Calculations on gaseous Si(OH)(OEt)2 (name: diethoxo(hydroxo)silicon) with binary-encounter-Bethe (BEB) theory on Hartree-Fock orbitals with an ωB97M-V threshold (remark: not checked against measurements) yield a total electron-impact ionization cross section at 8 eV of 0.0657 Å², a total electron-impact ionization cross section at 10 eV of 0.332 Å², a total electron-impact ionization cross section at 12 eV of 0.567 Å², a total electron-impact ionization cross section at 15 eV of 1.59 Å², a total electron-impact ionization cross section at 20 eV of 4.95 Å² and a total electron-impact ionization cross section at 30 eV of 10.7 Å².
Calculations on gaseous Al(NMe2)2 (name: bis(dimethylamido)aluminium) with binary-encounter-Bethe (BEB) theory on Hartree-Fock orbitals with an ωB97M-V threshold (remark: not checked against measurements) yield a total electron-impact ionization cross section at 8 eV of 0.195 Å², a total electron-impact ionization cross section at 10 eV of 0.786 Å², a total electron-impact ionization cross section at 12 eV of 1.70 Å², a total electron-impact ionization cross section at 15 eV of 3.33 Å², a total electron-impact ionization cross section at 20 eV of 7.23 Å² and a total electron-impact ionization cross section at 30 eV of 13.0 Å².
Calculations on gaseous 4-MeC6H4NH2 (name: 4-methylaniline) with binary-encounter-Bethe (BEB) theory on Hartree-Fock orbitals with an ωB97M-V threshold (remark: not checked against measurements) yield a total electron-impact ionization cross section at 8 eV of 0.0816 Å², a total electron-impact ionization cross section at 10 eV of 0.743 Å², a total electron-impact ionization cross section at 12 eV of 1.57 Å², a total electron-impact ionization cross section at 15 eV of 3.11 Å², a total electron-impact ionization cross section at 20 eV of 6.60 Å² and a total electron-impact ionization cross section at 30 eV of 12.0 Å².
With binary-encounter-Bethe (BEB) theory on Hartree-Fock orbitals with an ωB97M-V threshold, we obtain for gaseous Mo(OAc)2 (name: bis(acetato)molybdenum) (remark: not checked against measurements; Hartree-Fock's electronic state may differ from DFT's) a total electron-impact ionization cross section at 8 eV of 0.00305 Å², a total electron-impact ionization cross section at 10 eV of 0.189 Å², a total electron-impact ionization cross section at 12 eV of 0.552 Å², a total electron-impact ionization cross section at 15 eV of 1.68 Å², a total electron-impact ionization cross section at 20 eV of 4.90 Å² and a total electron-impact ionization cross section at 30 eV of 10.6 Å².
With binary-encounter-Bethe (BEB) theory on Hartree-Fock orbitals with an ωB97M-V threshold, we obtain for gaseous MnH(CO)3 (name: tricarbonylhydridomanganese) (remark: not checked against measurements; Hartree-Fock's electronic state may differ from DFT's; a ground state's spin is unsure) a total electron-impact ionization cross section at 8 eV of 0.0559 Å², a total electron-impact ionization cross section at 10 eV of 0.271 Å², a total electron-impact ionization cross section at 12 eV of 0.620 Å², a total electron-impact ionization cross section at 15 eV of 1.26 Å², a total electron-impact ionization cross section at 20 eV of 2.76 Å² and a total electron-impact ionization cross section at 30 eV of 6.19 Å².
Calculations on gaseous MoCl2(PMe3) (name: dichloro(trimethylphosphine)molybdenum) with binary-encounter-Bethe (BEB) theory on Hartree-Fock orbitals with an ωB97M-V threshold (remark: not checked against measurements; Hartree-Fock's electronic state may differ from DFT's) yield a total electron-impact ionization cross section at 8 eV of 0.0653 Å², a total electron-impact ionization cross section at 10 eV of 0.329 Å², a total electron-impact ionization cross section at 12 eV of 1.14 Å², a total electron-impact ionization cross section at 15 eV of 3.93 Å², a total electron-impact ionization cross section at 20 eV of 9.23 Å² and a total electron-impact ionization cross section at 30 eV of 16.5 Å².
With binary-encounter-Bethe (BEB) theory on Hartree-Fock orbitals with an ωB97M-V threshold, we obtain for gaseous RhCp(CO)(PF3) (name: carbonyl(cyclopentadienyl)(trifluorophosphine)rhodium) (remark: not checked against measurements; Hartree-Fock's electronic state may differ from DFT's) a total electron-impact ionization cross section at 8 eV of 0.0446 Å², a total electron-impact ionization cross section at 10 eV of 0.481 Å², a total electron-impact ionization cross section at 12 eV of 1.26 Å², a total electron-impact ionization cross section at 15 eV of 2.85 Å², a total electron-impact ionization cross section at 20 eV of 6.38 Å² and a total electron-impact ionization cross section at 30 eV of 13.2 Å².
Calculations on gaseous In(allyl)Me (name: (allyl)(methyl)indium) with binary-encounter-Bethe (BEB) theory on Hartree-Fock orbitals with an ωB97M-V threshold (remark: not checked against measurements) yield a total electron-impact ionization cross section at 8 eV of 0.268 Å², a total electron-impact ionization cross section at 10 eV of 0.995 Å², a total electron-impact ionization cross section at 12 eV of 1.87 Å², a total electron-impact ionization cross section at 15 eV of 3.40 Å², a total electron-impact ionization cross section at 20 eV of 6.59 Å² and a total electron-impact ionization cross section at 30 eV of 10.9 Å².
With binary-encounter-Bethe (BEB) theory on Hartree-Fock orbitals with an ωB97M-V threshold, we obtain for gaseous As(NMe2) (name: (dimethylamido)arsenic) (remark: not checked against measurements; a ground state's spin is unsure) a total electron-impact ionization cross section at 8 eV of 0.164 Å², a total electron-impact ionization cross section at 10 eV of 0.628 Å², a total electron-impact ionization cross section at 12 eV of 1.34 Å², a total electron-impact ionization cross section at 15 eV of 2.58 Å², a total electron-impact ionization cross section at 20 eV of 5.02 Å² and a total electron-impact ionization cross section at 30 eV of 8.56 Å².
With binary-encounter-Bethe (BEB) theory on Hartree-Fock orbitals with an ωB97M-V threshold, we obtain for gaseous InHI (name: hydridoiodoindium) (remark: not checked against measurements) a total electron-impact ionization cross section at 8 eV of 0.00998 Å², a total electron-impact ionization cross section at 10 eV of 0.356 Å², a total electron-impact ionization cross section at 12 eV of 1.58 Å², a total electron-impact ionization cross section at 15 eV of 3.51 Å², a total electron-impact ionization cross section at 20 eV of 6.00 Å² and a total electron-impact ionization cross section at 30 eV of 8.53 Å².
Calculations on gaseous SiH2(iBu) (name: dihydrido(isobutyl)silicon) with binary-encounter-Bethe (BEB) theory on Hartree-Fock orbitals with an ωB97M-V threshold (remark: not checked against measurements) yield a total electron-impact ionization cross section at 8 eV of 0.0442 Å², a total electron-impact ionization cross section at 10 eV of 0.420 Å², a total electron-impact ionization cross section at 12 eV of 0.784 Å², a total electron-impact ionization cross section at 15 eV of 2.15 Å², a total electron-impact ionization cross section at 20 eV of 5.49 Å² and a total electron-impact ionization cross section at 30 eV of 10.4 Å².
Calculations on gaseous W(CO)5(OH2) (name: aquapentacarbonyltungsten) with binary-encounter-Bethe (BEB) theory on Hartree-Fock orbitals with an ωB97M-V threshold (remark: not checked against measurements; its ionization threshold is unsure; Hartree-Fock's electronic state may differ from DFT's) yield a total electron-impact ionization cross section at 8 eV of 0.221 Å², a total electron-impact ionization cross section at 10 eV of 1.44 Å², a total electron-impact ionization cross section at 12 eV of 2.61 Å², a total electron-impact ionization cross section at 15 eV of 4.01 Å², a total electron-impact ionization cross section at 20 eV of 6.94 Å² and a total electron-impact ionization cross section at 30 eV of 13.1 Å².